Within DFT-PBE, In3TeSeS (No. 156) is found to have a DOS near E$_{F}$ (about ±0.2 eV) of 0.426 states/eV per atom.

Within rSCAN, the (110) surface of Hf (Fm-3m) (9.4 Å film) is found to have a DOS near E$_{F}$ (about ±0.2 eV) of 1.117 states/eV per atom.

Within DFT-PBEsol, K substituting for Cs (K$_{Cs}$) in AgCsF$_{3}$ (I4/mcm) (1 in 6) is found to have an energy of substitution of 0.2 eV.

Within DFT-PBEsol, a (010)-oriented Sn$_{2}$Ge$_{4}$Se$_{3}$Te$_{3}$ surface (Cm) (6.3 Å film) is found to have an IP of 4.7 eV.